Task: estimate the DFT-r2SCAN result for tetragonal C2HfTi (#123).
Answer: lowest zone-center optical phonon frequency (negative if imaginary) 219.2 cm^-1

Q: What does DFT-r2SCAN give for RuCoNiAl3 (P4mm)?
A: The lowest zone-center optical phonon frequency (negative if imaginary) is 143.5 cm^-1.

Task: estimate the DFT-r2SCAN result for tetragonal AgIr2Ti (#123).
Answer: lowest zone-center optical phonon frequency (negative if imaginary) 91.09 cm^-1

Q: What does MACE-MPA-0 (machine-learned potential) give for rhombohedral NaO2Rh (#166)?
A: The lowest zone-center optical phonon frequency (negative if imaginary) is -122.4 cm^-1.